Calculated properties

SrSn4Se2S3 (Imm2) was studied in PET-OMAD-S (machine-learned potential) (remark: doubtful: the cell and its end members may not have kept one structure), where its energy of mixing from SrSn4Se5 and SrSn4S5 in the Immm structure equals 4.179 meV/atom.